Computed values

According to BEEF-vdW (VASP, free layers: 2, layers: 4), O2 on Ir(111) at -1.8% strain, with oxygen at 3/4 ML has an O2 dissociation activation energy E_a of 1.3 eV, a reaction energy for dissociative O2 adsorption of 0.594 eV and an electron work function prior to the arrival of O2 of 6.62 eV. At the PET-MAD (a learned potential) level, O2/Nb(110) (θ_O = 1/4 ML) shows an O2 dissociation activation energy E_a of 0.00 eV and a reaction energy for dissociative O2 adsorption of -11.4 eV. At the PET-MAD (a learned potential) level, O2 on O/Au(111) (3/8 ML O*, remote from the pair) shows an O2 dissociation activation energy E_a of 1.3 eV and a reaction energy for dissociative O2 adsorption of 0.688 eV. According to BEEF-vdW (Quantum ESPRESSO), O2 with 1/4 ML coadsorbed oxygen on a Ru(0001)-supported Zn monolayer at -3% strain has an O2 dissociation activation energy E_a of 0.00 eV, a reaction energy for dissociative O2 adsorption of -3.84 eV and an electron work function prior to the arrival of O2 of 5.82 eV. At the the mean of r2SCAN and BEEF-vdW level, O2 on the (0001) face of osmium with 3/8 of a monolayer of O adatoms at sites neighboring the pair shows an O2 dissociation activation energy E_a of 0.00 eV and a reaction energy for dissociative O2 adsorption of -3.52 eV. According to the mean of r2SCAN and BEEF-vdW, O2 on Mo(110), with oxygen at 3/4 ML has an O2 dissociation activation energy E_a of 0.00 eV, a reaction energy for dissociative O2 adsorption of -6.74 eV and an electron work function prior to the arrival of O2 of 6.04 eV. According to r2SCAN (VASP), O2/Pt(111) (clean surface, strain ε = +3%) has an O2 dissociation activation energy E_a of 0.00 eV, a reaction energy for dissociative O2 adsorption of -3.02 eV and an electron work function prior to the arrival of O2 of 5.72 eV. At the r2SCAN (our DFT code) level, O2 on the (111) face of palladium with 3/8 of a monolayer of O adatoms at sites neighboring the pair shows an O2 dissociation activation energy E_a of 1 eV, a reaction energy for dissociative O2 adsorption of -0.223 eV and an electron work function prior to the arrival of O2 of 6.07 eV.